Calculated properties

Task: estimate the r2SCAN molecular dynamics result for one impact of a neutral 5 eV H atom on bare TiN(100) (incident along the normal, on a line that passes 1.08 Å from N at the top and 1.12 Å from Ti 0.2 Å below the top, slab at 0 K, depths below the host's highest atom, negative above it) (remark: the total energy wasn't well conserved; one trajectory, not a mean; leaves out the loss to the electrons, which may be larger).
Answer: slab KE at t = 13 fs 0.61 eV, slab KE at t = 15.2 fs 0.89 eV, slab KE at t = 19.7 fs 1.01 eV, slab KE at t = 22 fs 0.87 eV, slab KE at t = 24.3 fs 0.73 eV and slab KE at t = 28.9 fs 0.51 eV

Task: estimate the r2SCAN molecular dynamics result for one impact of a neutral 25 eV Ar atom on hydroxylated (0001) surface of α-Al₂O₃, with 15.3 nm⁻² bridging OH (θ = 0°, aim point 0.1 Å from the topmost Al atom, impact parameters 1.63 Å to H at 0.8 Å above the top and 1.67 Å to H at 0.8 Å above the top, T = 0 K, depth positive below the host's topmost atom and negative above) (remark: the total energy wasn't well conserved; one trajectory, not a mean).
Answer: slab KE at t = 67.5 fs 6.85 eV, slab KE at t = 88.5 fs 9.28 eV, slab KE at t = 103.5 fs 8.91 eV, slab KE at t = 117 fs 8.64 eV, slab KE at t = 129 fs 8.88 eV and slab KE at t = 141 fs 7.58 eV

Q: What does r2SCAN molecular dynamics give for one impact of a neutral 50 eV Ar atom on monolayer MoS₂ (55° off normal, 0 K slab, initial line of flight 1.18 and 1.53 Å from two S atoms of the top layer, depth z positive into the slab from the outermost host atom) (remark: one trajectory, not a mean)?
A: The slab KE at t = 139.5 fs is 7.38 eV and the slab KE at t = 679.6 fs is 6.69 eV.

Task: estimate the r2SCAN molecular dynamics result for one impact of a neutral 50 eV Ar atom on pristine copper (111) surface (75° off normal, 0 K slab, initial line of flight 1.76 and 1.16 Å from two Cu atoms of the top layer, depth z positive into the slab from the outermost host atom) (remark: one trajectory, not a mean).
Answer: slab KE at t = 26 fs 0.00 eV, slab KE at t = 30.1 fs 0.00 eV, slab KE at t = 59.8 fs 0.26 eV, slab KE at t = 67.6 fs 0.67 eV, slab KE at t = 85.8 fs 1.08 eV and slab KE at t = 115.8 fs 0.59 eV

Q: What does r2SCAN molecular dynamics give for one impact of a neutral 25 eV Ar atom on α-quartz SiO₂(0001) with a geminal silanol coverage of 9.7 nm⁻² after HCl addition at 2.8 nm⁻² (incident along the normal, on a line that passes 1.88 Å from Cl 2.1 Å above the top and 0.48 Å from H 0.6 Å above the top, slab at 0 K, depths below the host's highest atom, negative above it) (remark: the total energy wasn't well conserved; one trajectory, not a mean)?
A: The slab KE at t = 39 fs is 4.64 eV, the slab KE at t = 41.3 fs is 6.30 eV, the slab KE at t = 87.5 fs is 9.54 eV, the slab KE at t = 157.7 fs is 9.17 eV, the slab KE at t = 232.4 fs is 7.92 eV and the slab KE at t = 324.6 fs is 7.07 eV.

Q: What does r2SCAN molecular dynamics give for one impact of a neutral 25 eV He atom on bare monoclinic HfO2(-111) (incident along the normal, on a line that passes 0.80 Å from O 1.2 Å below the top and 1.59 Å from Hf 1.2 Å below the top, slab at 0 K, depths below the host's highest atom, negative above it) (remark: the total energy wasn't well conserved; one trajectory, not a mean)?
A: The slab KE at t = 319.2 fs is 8.50 eV.

Q: What does r2SCAN molecular dynamics give for one impact of a neutral 25 eV Ar atom on β-phase Si₃N₄(0001) with NH₂ at 6.0 and NH at 6.0 per nm², following replacement of 4.0 NH₂ per nm² with F (incident at 90° to the surface plane, undeflected path 1.43 Å from F and 1.64 Å from H, respectively 0.2 and 0.8 Å beneath the highest host atom, depth positive below that atom, target temperature 0 K) (remark: one trajectory, not a mean)?
A: The slab KE at t = 277.3 fs is 6.48 eV.

Q: What does r2SCAN molecular dynamics give for one impact of a neutral 50 eV Xe atom on clean Si(100) (p(2×2), buckled dimers) (incident perpendicular to a 0 K slab, targeted 0.1 Å from the uppermost Si atom, undeflected path passing 0.10 Å from a top Si atom and 1.82 Å from one 1.4 Å below the top, depths positive below and negative above the uppermost host atom) (remark: one trajectory, not a mean)?
A: The slab KE at t = 42.3 fs is 21.18 eV, the slab KE at t = 54 fs is 23.98 eV, the slab KE at t = 111.3 fs is 15.76 eV, the slab KE at t = 228.4 fs is 9.38 eV, the slab KE at t = 354.4 fs is 7.89 eV and the slab KE at t = 522.4 fs is 6.75 eV.